Computed values

PBEsol ΔSCF on r²SCAN+rVV10 geometries predicts that a surface Cu atom (bonded to H and 9 Cu, and to B of the adsorbate; 0.1 Å above the adsorbate-free surface's top heavy atom; one of 3 alike) beside intact adsorbed BH3 on clean Cu(111) surface (surface coverage 1.14 nm⁻²) (remark: its lab check passed, but had no case like this) has a core-level Cu 2p3/2 binding energy (from the Fermi level, calibrated to one measured line) of 932.86 eV and a core-level Cu 2p3/2 binding-energy shift (relative to the substrate's own line) of 0.04 eV.